DFT results

rhombohedral AuCrO₂ (gold chromium oxide) (R3̄m, rhombohedral) was studied in r²SCAN, where its magnetic moment equals 0.00 Bohr magnetons per atom. Within HSE, NaFe4S4 (P2/m) is found to have a calculated smallest direct gap of 0.81 eV.